With r²SCAN, we obtain for the (02-21) surface plane of BaGe7P12 (R-3) (terminated by half a plane of Ge over P, from the bulk band edges) an ionization energy of 5.06 eV. With HSE, we obtain for the (33-1) surface plane of Hg2MgTe3 (Cc) (terminated by Hg2MgTe3 over Hg2MgTe3, from the bulk band edges) an ionization energy of 5.62 eV. With HSE, we obtain for the (112) surface plane of ordered Ga0.5Al0.5Sb (P-4m2) (terminated by GaAlSb2 over GaAlSb2, from the bulk band edges) an ionization energy of 5.01 eV. Calculations on the (112) surface plane of gallium vanadate (GaVO4) (I-4) (terminated by O over 2 O, from the bulk band edges) with HSE yield an ionization energy of 9.77 eV. With HSE, we obtain for the (0001) surface plane of boron nitride (BN) (P63/mmc) (terminated by BN over BN, from the bulk band edges) an ionization energy of 6.19 eV. With r2SCAN+rVV10, we obtain for the (012) surface plane of ordered Sb2Se2.25S0.75 (P-1) (terminated by SeS over 4 Sb, from the bulk band edges) an ionization energy of 5.40 eV. With r²SCAN, we obtain for the (010) surface plane of ordered Cs0.75Na0.25Pb (Cmcm) (terminated by Cs over 2 Pb, from the bulk band edges) an ionization energy of 2.13 eV. Calculations on the (0001) surface of CoMnO3 (R-3) (ending in Co over 3 O, from the bulk band edges) with r2SCAN+U yield an ionization energy of 5.28 eV. With HSE, we obtain for the (102) surface of Cd4Te2SeS (I-42m) (ending in Cd4Te2SeS over Cd4Te2SeS, from the bulk band edges) an ionization energy of 5.93 eV. Calculations on the (010) surface of Tl2MnF5·H2O (Cmcm) (ending in O over 2 H, 2 F, 2 Tl and Mn2F6, from the bulk band edges) with HSE yield an ionization energy of 7.60 eV. With HSE, we obtain for the (010) surface plane of monoclinic cesium bisulfate (terminated by H over half a plane of O, O and CsS, from the bulk band edges) an ionization energy of 7.37 eV. With HSE, we obtain for the (110) surface of MgGa2O4 (P4122) (ending in half a plane of Ga over MgGaO4, from the bulk band edges) an ionization energy of 7.32 eV. With HSE, we obtain for the (001) surface plane of ordered AgInTe0.5S1.5 (C2) (terminated by S over In, from the bulk band edges) an ionization energy of 6.35 eV. With HSE, we obtain for the (001) surface plane of ZnCdMg30O32 (P4/mmm) (terminated by Mg7CdO8 over Mg8O7, from the bulk band edges) an ionization energy of 5.28 eV. Calculations on the (110) surface plane of lithium manganese oxide (LiMn2O4) (C2/m) (terminated by half a plane of Mn over Li, from the bulk band edges) with HSE yield an ionization energy of 4.72 eV. With HSE, we obtain for the (311) surface plane of half-Heusler PtDySb (terminated by half a plane of Pt over Sb, from the bulk band edges) (remark: 4f levels left out) an ionization energy of 4.37 eV.